Simulation summary

| compound | space group | theory | remark | mixing energy relative to Co2Pt2Ni3 and Co2Cu2Ni3 in the C2/m structure [meV/atom] |
|---|---|---|---|---|
| Co2CuPtNi3 | P-1, triclinic | HSE06 | doubtful: it includes the strain energy of another functional's geometry | -6.940 |